{"compound": "AgCa2Sr", "space_group": "P4mm, no. 99", "method": "DFT-PBEsol", "E_form [eV per atom]": -0.1}
{"compound": "Zn2SrCl5F", "space_group": "Cm, no. 8", "method": "SevenNet-0+D3(BJ) (machine-learned potential)", "E_form [eV per atom]": -1.8}